compound, system, theory, remark, result
bare TiO2-terminated tetragonal SrTiO3(001), "etch step CHF3(g) → CHF2 (on 1 O and 1 Ti) + F (on 1 Ti) (CHF3 breaking its C-F bond), surface unit cell of 1.21 nm²", rev-vdW-DF2//r2SCAN+rVV10, not checked against measurements, adsorption energy before reaction (negative if bound) -0.46 eV; reaction energy (from the separated reactants to the product) -2.10 eV
hydroxylated (101) face of α-cristobalite (SiO2) bearing 4.9 Q³ silanols per nm², "etch step (*O)3Si(CH3) + CF3(g) → (*O)3Si(CH2•) + CHF3(g) (CF3• taking H), 1.63 nm² supercell", r2SCAN+rVV10, not checked against measurements, "adsorption energy before reaction (negative if bound) -0.28 eV; reaction energy (from the separated reactants to the separated products) -0.09 eV; reaction energy (from the separated reactants to the adsorbed products, before desorption) -0.39 eV; desorption energy of the gaseous product 0.31 eV"
Ge(001)-(2×1) with all other surface sites capped by H, "reaction SiH2Cl2(g) → SiH2Cl* + Cl* (dissociative adsorption; SiH2Cl goes to the Ge atom and Cl to the Ga atom) at the two atoms of one dimer (bare Ge and bare Ga), surface cell area 2.56 nm²", HSE06-D3(BJ)//r2SCAN+rVV10, not checked against measurements, adsorption energy before reaction (negative if bound) -0.69 eV
bare α-Al2O3(0001), "reaction Zr(NEtMe)4 → Zr(NEtMe)3* + NEtMe* (dissociative adsorption), 1.37 nm² surface cell", HSE06-D3(BJ)//r2SCAN+rVV10, not checked against measurements, "adsorption energy before reaction (negative if bound) -6.81 eV; reaction energy (from the separated reactants to the product) -6.15 eV; reaction energy (from the separated reactants to the product, at the best site found) -6.79 eV"